Simulation summary

compound  case  functional  distance between the central In atom and a coordinating Si atom [Å]  Si–In–Si interatomic angle [°]
gaseous In(SiH3)3  name: tris(silyl)indium  ωB97X-D3(BJ)  2.548  120